DFT results

| Compound | System | Functional | Remark | Result |
|---|---|---|---|---|
| (011) twin boundary in the monoclinic phase of ZrO2 | - | HSE06 | not checked against measurements; may depend on the cell's size | grain-boundary energy, γGB 0.661 J/m^2 |
| bare Rh(111) surface | C atom (bonded to 3 H and Si; one of 2 alike) of intact adsorbed SiMe2(NMe2)2, coverage 1.01 per nm² | r2SCAN ΔSCF on r2SCAN+rVV10 geometries | not checked against measurements | initial-state part of the C 1s shift (relative to C bonded to 3 H and Si in gaseous SiMe2(NMe2)2, after adding the adsorbate-free surface's work function) 2.18 eV |
| isolated Se⁰–Zr⁰ atom pair | lowest electronic state found, head-on collision, by centre-of-mass energy | scalar-relativistic r2SCAN | not checked against measurements; r2SCAN's free Zr atom has a configuration that isn't the lowest in CCSD(T) | closest-approach distance at 1 eV 1.792 Å; closest-approach distance at 3 eV 1.736 Å; closest-approach distance at 10 eV 1.606 Å; closest-approach distance at 30 eV 1.405 Å; closest-approach distance at 100 eV 1.125 Å |
| a-SiC:H with 42 at.% H (modeled as Si40C44H60) | reaction Si-C + H2O → Si-OH + H-C of one molecule with one Si-C bond, at the bond with the lowest transition state found | r2SCAN+rVV10 | barely checked against measurements; the glass is a bond-switching model; probably about 0.2 eV too low, to judge by coupled cluster on molecules | E_act with respect to the molecule's most favorable state next to the bond 0.96 eV |
| pristine W(110) | reaction Mo(MeCp)(CO)2(NO) → Mo(MeCp)(CO)(NO)* + CO* (Mo(MeCp)(CO)2(NO) = dicarbonyl(methylcyclopentadienyl)(nitrosyl)molybdenum) at a full inhibitor layer of acetic acid (bound by AcOH → C2H3O2* + ½ H2; 7.4 per nm²), less one molecule per cell,, 1.48 nm² cell | r2SCAN+rVV10 | not checked against measurements; other bonds change too; the inhibitors move aside, over an unknown barrier | ΔEr for forming the adsorbed products from the non-interacting reactants -0.22 eV |
| the gas-phase reaction SiH(NMe2)3 + HF → SiF(NMe2)3 + H2 | - | CCSD(T)//PBE0-D3(BJ) | - | reaction enthalpy change, ΔH_rxn (298 K) -154.1 kJ mol⁻¹ |
| amorphous oxide with a metal composition of In:Ga:Zn = 1:2:1 | Ga atom (bonded to 4 O; 3.76 Å from the defect) at interstitial H (charge -1; as a hydroxyl; nearest metals In at 2.5 Å, In at 2.6 Å, In at 2.6 Å, Ga at 2.9 Å and In at 3.0 Å) | r2SCAN | such values missed their lab check; a learned potential made the glass; it may ionize in a larger cell; metals trap two of the electrons, and in HSE06 such forms are almost never as stable as charge +1; includes a lasting rearrangement of the glass | ⁷¹Ga quadrupole coupling constant (C_Q) -12.1 MHz; asymmetry parameter η of the electric field gradient tensor 0.43 |
| hydroxylated α-cristobalite SiO2(101) with 4.9 single silanols per nm² | reaction O-Mg(C5H5)* + H2O + H2O → O-Mg(OH)* + CpH + H2O (co-reactant's ligand exchange; following O-H* + MgCp2 → O-Mg(C5H5)* + CpH; the grafted Mg is bonded to one O and one OH of the surface), 1.63 nm² cell | RPBE//r2SCAN+rVV10 | not checked against measurements | E_coads of both molecules before reaction, negative = bound -1.01 eV; energy of the separated products relative to the separated reactants -0.24 eV; E_rxn with the gaseous product still adsorbed, relative to the separated reactants -0.75 eV; E(both gaseous products desorbed) − E(both adsorbed) 0.51 eV |
| diamond-structure Si (Fd-3m) in which Te replaces 0.463% of the atoms (N_Te = 2.3×10²⁰ cm⁻³) | periodic array of neutral dopants, at the undoped r2SCAN lattice, no spin-orbit coupling | r2SCAN | not checked against measurements; its carriers are neither clearly free nor bound | computed Δ(EC − EV) on doping for the host-like band edges -0.048 eV |
| first transition state for Si–O bond cleavage in Si(OH)3-OSi(OSiH3)3 (SiO2 cluster model) by HF in water | 3 further explicit waters, etchant at 1 mol/L, associative path; at this point: Si-F forms and 3 H transfers | B3LYP-D4/C-PCM | - | distance between the central Si and the leaving O 1.687 Å; imaginary frequency magnitude 176 cm^-1; bond-forming Si–F distance 2.120 Å; angle between the forming bond and the leaving-group bond 177 deg |
| zinc-blende Si0.5Ge0.5 | copper dopant on a silicon site (Cu(Si)), an ordered alloy, charge 0, spin 1/2, about Cs symmetry, nucleus: Si with 4 Ge at 2.40 to 2.41 Å, 5.99 Å from the atom with the most spin | PBEsol on HSE06 geometries | not the lowest state that a search found; not HSE06's ground state; probably depends on the cell's size; a mean over unlike nuclei or directions; sensitive to the k-mesh | Voronoi spin population of the atom 0.037 electrons |
| AlN(10-10), with one NH2 on each top Al and one H on each top N | reaction N-AlMeCl* + H → N-AlCl(CH2)* + H2 (hydrogen abstraction by a radical; following N-H* + AlMe2Cl → N-AlMeCl* + CH4; the grafted Al is bonded to one N and one NH2 of the surface), 0.93 nm² cell | transition-state theory on HSE06-D3(BJ)//r2SCAN+rVV10 | not checked against measurements | log10 of the pseudo-first-order rate constant (s⁻¹) for reaction of a free site with the gas at 1 Torr and 100 °C 2.9; log10 of the pseudo-first-order rate constant (s⁻¹) for reaction of a free site with the gas at 1 Torr and 200 °C 3.4; log10 of the pseudo-first-order rate constant (s⁻¹) for reaction of a free site with the gas at 1 Torr and 300 °C 3.7; log10 of the pseudo-first-order rate constant (s⁻¹) for reaction of a free site with the gas at 1 Torr and 400 °C 3.9 |
| amorphous LaAlO3 network | reaction La-O + NH3 → La-NH2 + H-O of one molecule with one La-O bond, at one 2.79 Å bond picked for a low transition state, with the attacked La bonded to 6 O, and the leaving O to 4 La at angles of 87°, 127° and 130° to the bond | r2SCAN on r2SCAN+rVV10 geometries | barely checked against measurements; a learned potential made the glass; other bonds change too; probably about 0.2 eV too low, to judge by coupled cluster on molecules; the search is unsure in glasses with a metal; the attacked bond doesn't fully break | ΔE‡ (relative to the separated gas molecule and glass) -0.16 eV; E_act with respect to the molecule's most favorable state next to the bond 0.44 eV |
| MgO (rock salt) | (111) film clamped to the lattice of TiN, space group R-3m, pseudocubic axes a ≤ b ≤ c | r2SCAN+rVV10 | not checked against measurements; functionals give different space groups | cell parameter a 4.207 Å; cell parameter along the b axis 4.207 Å; cell parameter along the c axis 4.207 Å; unit-cell volume per formula unit (V/Z) 18.62 Å3; max. cell-angle deviation from 90° 0.5 deg |
| the gas-phase ion-pair formation e⁻ + Si(OMe)3(OiPr) → Si(OMe)3⁻ + OiPr⁺ (rearranged) + e⁻ | - | B2GP-PLYP-D3(BJ)//ωB97X-D3(BJ) | not checked against measurements | Eth (thermochemical, 0 K) 9.72 eV |
| CH3CCC(CH3)O on Al/Ni-terminated NiAl(110) | - | optB88-vdW//rev-vdW-DF2 | the same calculation in rev-vdW-DF2 missed its lab check | adsorption energy E_ads (negative = bound) -2.63 eV; formation energy w.r.t. CH4(g) + H2O(g) + H2(g) 4.71 eV |